First-principles data

Compound	Space group	Case	Functional	Remark	Result
amorphous InGaZnO4 generated with a cooling rate of 270 K/ps	-	O vacancy (charge +1; the missing O was bonded to 3 In and 1 Ga; nearest metals In at 2.1 Å, In at 2.3 Å, Ga at 2.7 Å, In at 2.8 Å and In at 3.6 Å)	DFT-r2SCAN	not checked against measurements; a learned potential made the glass; it may ionize in a larger cell; this form is never the stable one in HSE06	rms EPR linewidth ΔB_rms (whole pattern, In, Ga and H hyperfine structure) 524.8 mT; square root of the second central moment of the full EPR spectrum due to In, Ga and H hyperfine interactions without the nucleus contributing most 36.1 mT; normalized participation ratio of the spin density (~170-atom cell) 0.034
niobium metal	No. 229	O at a vacancy trap site, O coordinated by 5 Nb	DFT-r2SCAN	-	closest O-Nb contact 2.14 angstrom; distance from O to the nearest ideal Nb lattice site (vacant) 1.61 angstrom
4H-silicon carbide	-	vacancy–fluorine defect pair (Va_Si–F_C), hexagonal (h) Si site and quasicubic (k) C site, spin moment 2 μB (q = +1) and 1 μB (q = 0), metastable at q = 0	DD-r2SCAN + one-dimensional multiphonon theory with HSE06 coupling	from an extrapolated curve; other routes probably dominate; such values missed their lab check badly, and real capture can be far faster	electron capture cross section by direct multiphonon emission at room temperature for the defect in charge state +1 3e-20 cm²
gas-phase reaction As(OiPr)3 → AsH(OiPr)2 + Me2CO	-	-	transition-state theory on r2SCAN-D4//PBE0-D3(BJ)	not checked against measurements	log10 k_uni (s⁻¹) in the high-pressure limit at 200 °C -7.2; log10 k_uni (s⁻¹) in the high-pressure limit at 300 °C -3.6; log10 k_uni (s⁻¹) in the high-pressure limit at 400 °C -1.1